Simulation summary

| Compound | Symmetry | System | Functional | Remark | E_form [eV] |
|---|---|---|---|---|---|
| CoNi₃Pt₄Si₈ | #6 | neutral antisite Co on the Pt sublattice (Co_Pt) (site 4 of 4), 32-atom cell, from the pure elements | MACE-MPA-0 (machine-learned potential) | - | 0.32 |
| ZrGe2Si3N8 | Cc | neutral Si-on-Ge antisite (site 2 of 2), 28-atom cell, from the pure elements | GGA-PBEsol | - | -2.50 |
| AlAsSe3 | C2/m | neutral Se vacancy (next to 2 Al and 1 As), 30-atom cell, from the pure elements | HSE06+D3(BJ) | doubtful: it includes the strain energy of another functional's geometry | 2.40 |
| PtRh₃Te₈ | #12 | neutral vacancy on the Rh sublattice (V_Rh) (site 1 of 2), 36-atom cell, from the pure elements | HSE06 hybrid DFT | doubtful: it includes the strain energy of another functional's geometry | 2.43 |
| In7GaP3As5 | P1 | neutral As-on-In antisite (site 6 of 7), 32-atom cell, from the pure elements | optB88-vdW | doubtful: it includes the strain energy of another functional's geometry | 1.63 |
| NbTa₄ | #87 | neutral antisite Ta on the Nb sublattice (Ta_Nb), 25-atom cell, Nb-rich | PET-MAD-S 1.6 (machine-learned potential) | - | 0.03 |
| FeLiMgO₃ | #5 | neutral vacancy on the Fe sublattice (V_Fe), 36-atom cell, from the pure elements | HSE06 hybrid DFT | doubtful: it includes the strain energy of another functional's geometry | 6.66 |
| Ga₂In₃P₅ | #5 | neutral vacancy on the In sublattice (V_In) (site 2 of 2), 30-atom cell, from the pure elements | r2SCAN meta-GGA | - | 4.67 |
| Co₄FeGa₃ | #123 | neutral vacancy on the Co sublattice (V_Co) (14-fold site), 32-atom cell, from the pure elements | r2SCAN meta-GGA | doubtful | 0.94 |
| HfZrNi4 | F-43m | neutral Ni-on-Zr antisite, 24-atom cell, from the pure elements | rev-vdW-DF2 | doubtful: it includes the strain energy of another functional's geometry | -0.42 |
| AsTe₂Tl | #160 | neutral Cu interstitial defect (Cuᵢ), 28-atom cell, from the pure elements | r2SCAN meta-GGA | - | 0.56 |
| Ir₂LaTi₂ | #139 | neutral interstitial Ti (Tiᵢ), 25-atom cell, from the pure elements | BEEF-vdW | doubtful: it includes the strain energy of another functional's geometry | 2.32 |
| Br₆CaNa₂Sn | #146 | neutral vacancy on the Na sublattice (V_Na) (site 1 of 2), 30-atom cell, from the pure elements | DFT-LDA | doubtful: it includes the strain energy of another functional's geometry | 3.85 |
| RhYZn | #157 | neutral antisite Zn on the Y sublattice (Zn_Y), 27-atom cell, from the pure elements | r2SCAN meta-GGA | - | 1.91 |
| C15 Co₂Yb | - | neutral vacancy on the Co sublattice (V_Co), 24-atom cell, Co-rich | GGA-PBEsol | doubtful | 1.78 |
| FeCo3 | P4/nmm | neutral Fe vacancy, 32-atom cell, Fe-rich | r2SCAN meta-GGA | - | 2.52 |